First-principles data

1. SrIrCuZn(11-20) [R3m], 8.6-Å-thick slab: r2SCAN electron work function 3.53 eV
2. NbRhCuIn(1 1 0) [F-43m], 8.9-Å-thick slab: r2SCAN+rVV10 electron work function 4.45 eV